crystal & system & method & shortest N-Ta bond length between adsorbate and surface [angstrom] & shortest H-Ta bond length between adsorbate and surface [angstrom] & shortest Si-C bond length between adsorbate and surface [angstrom] & largest Δr(Si–H) upon adsorption [angstrom] & largest Δr(Si–N) upon adsorption [angstrom] & largest Δr(C–N) upon adsorption [angstrom] \\
\hline
H3Si-N(CH3)2 adsorbed on the bare (100) surface of TaC & intact molecule, surface coverage 0.78 nm^-2 & r²SCAN+rVV10 & 2.43 & 1.98 & 1.83 & 0.227 & 0.093 & 0.030 \\